Computed values

Q: What does r2SCAN give for ScIr₂Si₂ [No. 129]?
A: The Drude plasma energy ħΩ_p is 3.91 eV, the RMS Fermi velocity is 4.72 ×10⁵ m/s, the product of resistivity and mean free path is 16.0 ×10⁻¹⁶ Ω m², the lowest plasma frequency ωp is 2.32 eV, the plasma frequency along the direction where it is highest is 4.50 eV and the ρλ along the most favorable axis is 12.3 ×10⁻¹⁶ Ω m².

Task: estimate the r2SCAN result for FeNiRh [I4mm].
Answer: nearest-neighbour Fe–Ni distance 2.44 angstrom and nearest-neighbour Fe–Rh distance 2.53 angstrom

Task: estimate the r2SCAN result for Sc₃CSeF [No. 11].
Answer: optical dielectric constant (real part, 633 nm) 6.3 and dielectric loss factor ε″ at 633 nm wavelength 4.5

Q: What does r2SCAN+rVV10 give for CaLaSeS [No. 160]?
A: The second-order elastic constant C11 is 118 GPa, the second-order elastic constant C12 is 34.6 GPa, the second-order elastic constant C13 is 51.3 GPa, the second-order elastic constant C33 is 103 GPa, the second-order elastic constant C44 is 56.6 GPa and the second-order elastic constant C14 is 21.3 GPa.